compound & space group & system & theory & remark & calculated band gap E$_g$ [eV] & experiment \\
\hline
Ca1 Mn2 Sb2 & P$\bar{3}$m1, #164 & (11$\bar{2}$0)-oriented surface, 8.3 Å film & LDA & not the ground state & 0.00 & - \\
Mg1 N1 Sc2 & P6$_3$/mmc, #194 & (10$\bar{1}$0)-oriented surface, 5.5 Å film & HSE06 & - & 0.00 & - \\
Co2 Ru1 Ta1 & I4/mmm, #139 & (100)-oriented surface, 9.2 Å film & v2-sregTM & - & 0.00 & - \\
Cr1 O4 Pd1 & I4$_1$md, #109 & (110)-oriented surface, 8.9 Å film & HSE06 & doubtful & 1.20 & - \\
Sc4 Se1 Te4 & C2/m, #12 & (110)-oriented surface, 15.1 Å film & HSE06 & - & 0.00 & - \\
B1 Bi2 Sc4 & I4/mmm, #139 & - & HSE06 & - & 0.00 & - \\
Fr1 I2 K1 & R$\bar{3}$m, #166 & - & TPSS & - & 4.07 & - \\
YAgSnTe3 & P21/m & - & r2SCAN & - & 1.09 & - \\
Fe3 Mn2 Ni2 Pd3 & P4mm, #99 & (110)-oriented surface, 7.6 Å film & HSEsol & not the ground state & 0.00 & - \\
Co1 Ga3 Ti2 & P6$_3$/mmc, #194 & (10$\bar{1}$0)-oriented surface, 4.3 Å film & HISS & - & 0.00 & - \\
Ag1 Al1 Ca1 Y1 & F$\bar{4}$3m, #216 & - & HSE06 & - & 0.00 & - \\
As4 Ga2 Si1 Zn1 & I$\bar{4}$2m, #121 & - & DD-RSH-CAM & - & 1.67 & - \\
Br4 Cu2 K1 Li1 & I222, #23 & (001)-oriented surface, 8.3 Å film & HSE12s & - & 4.09 & - \\
Ca2 Cd1 Ge2 Hg1 & P$\bar{4}$m2, #115 & - & HSE06 & - & 0.00 & - \\
F1 H2 K2 Rb1 & I4/mmm, #139 & (110)-oriented surface, 5.6 Å film & HSE06 & - & 3.66 & - \\
La3CoBi & I4/mcm & (100) surface, 14.9 Å film & TASK & - & 0.00 & - \\
L12 PtNi$_3$ & Pm$\bar{3}$m, #221 & (111)-oriented surface, 8.3 Å film & HSEsol & - & 0.00 & - \\
Cd2 Se1 Te2 Zn1 & Cm, #8 & (010)-oriented surface, 8.8 Å film & HSE03 & - & 2.16 & - \\
Al3 Cu2 Sr4 & C2/m, #12 & (010)-oriented surface, 8.0 Å film & HSE06 & - & 0.00 & - \\
Ag2 S4 Sn1 Ti1 & Pmn2$_1$, #31 & (010)-oriented surface, 13.1 Å film & HSE06 & - & 1.90 & - \\
Mg3 O1 Se5 Zn3 & R32, #155 & - & PBEsol & - & 0.00 & - \\
Nb1 S2 & P$\bar{6}$m2, #187 & - & r²SCAN+D3(BJ) & - & 0.00 & Nb1 S2 (phase not stated): band gap = 0 eV (a metal, no gap) \\
As2 O1 S2 & P1, #1 & - & HSE06+D3 & - & 1.98 & - \\
Al & - & (001)-oriented surface, 12.0 Å film & LDA & - & 0.00 & bulk Al (Fm-3m): band gap = 0 eV (a metal, no gap) \\
Ge1 Pt4 Y1 & Pmma, #51 & (001)-oriented surface, 13.7 Å film & PBEsol & - & 0.00 & - \\
Co1 Pd2 & I4/mmm, #139 & (001)-oriented surface, 16.6 Å film & PBEsol+DMFT & - & 0.00 & - \\
Li8TeSe3O16 & P2 & - & SOGGA & - & 2.16 & - \\
PtNi5 & P4/mmm & (110) surface, 10.9 Å film & r2SCAN & - & 0.00 & - \\
Mg1 Pb1 Sn1 Te4 Zn1 & P2/m, #10 & - & BEEF-vdW & - & 0.00 & - \\
Al2 Fe3 & Fdd2, #43 & (010)-oriented surface, 12.3 Å film & HISS & - & 0.00 & - \\
Cr2 Sb1 Te6 & P$\bar{3}$1m, #162 & (11$\bar{2}$0)-oriented surface, 10.5 Å film & HSE06 & not the ground state & 0.00 & - \\
AcHO2 & P21 & (100) surface, 8.5 Å film & rMGGAC & - & 3.76 & - \\